Simulation summary

| Formula | Symmetry | Method | Largest local moment [μB] | Saturation magnetisation μ_0M_s [T] | Modulus of the electron spin polarization P(EF) [%] | Energy change from FM to the most stable non-FM ordering [meV per magnetic atom] | experiment |
|---|---|---|---|---|---|---|---|
| Zr8Fe2Al9 | P-6m2 | r2SCAN | 2.75 | 0.00 | 0.0 | -78 | - |
| Co3Pt | I4/mmm | r2SCAN | 2.12 | 1.50 | 70 | 155.8 | Co3Pt (hexagonal, P63/mmc): saturation magnetisation = 1.382 T |